Calculations on the coincidence interface of Si-terminated CoSi2(111) with N-terminated wurtzite AlN(000-1) (surface cell ratio 9:13, misorientation 13.9°, ε1 = 0.7% and ε2 = 0.7% in AlN) with PBEsol (remark: not checked against measurements; an idealized interface) yield a W_sep for cleavage within the CoSi2, interfacial CoSi2 layer left on the interface of 3.02 J m-2.

With RPBE, we obtain for the coincidence interface of Si-terminated CoSi2(111) with Ti(0001) (7:12 coincidence cell, rotation angle 10.9°, Ti strained by -2.2% and -2.2%) (remark: not checked against measurements; an idealized interface; the partner has distorted; the interface was relaxed in a higher electronic state; its electronic or magnetic state is unsure) a W_sep for cleavage within the CoSi2, interfacial CoSi2 layer left on the interface of 2.66 J m-2.